Calculated properties

phosphosilicate glass with one P to eight Si (modelled as Si32P4O74), reaction P=O + NH3 → P(NH2)-OH of one molecule with one P=O bond, at one 1.45 Å bond picked for a low transition state and for a low product, with the attacked P bonded to 4 O, and the double bond's O to 1 P by r2SCAN+rVV10 (remark: the glass is a bond-switching model; other bonds change too) -> ZPE correction to the energy of the unreacted molecule next to the bond (relative to the free gas and bare glass) 0.18 eV
regular-density glassy SiO$_{2}$ (structure created by bond switching), reaction Si-O + NH3 → Si-NH2 + H-O of one molecule with one Si-O bond, at one 1.64 Å bond picked for a low product, with the attacked Si bonded to 4 O, and the leaving O to 2 Si at an angle of 143° to the bond by r2SCAN+rVV10 (remark: the glass is a bond-switching model) -> ZPE correction to the energy of the unreacted molecule next to the bond (relative to the free gas and bare glass) 0.05 eV, ZPE(products) − ZPE(free reactant molecule) − ZPE(empty glass) 0.10 eV